DFT results

Calculations on an Al–La defect pair (AlZr–LaZr) in HfZrO4 (No. 7) (polar orthorhombic phase, Hf and Zr in alternate (001) planes, charge -1, spin 1/2, about C1 symmetry, nucleus: Zr with 7 O at 2.06 to 2.22 Å, 2.15 Å from the atom with the most spin) with HSE (remark: this charge is never the stable one) yield a ⁹¹Zr quadrupole coupling constant CQ of -15.0 MHz, a ηQ of 0.45, a net unpaired spin inside the atomic Voronoi polyhedron of -0.008 electrons, a PAW-sphere s spin population of the atom of -0.002 electrons and a Nd↑ − Nd↓ in the atom's PAW sphere of -0.006 electrons.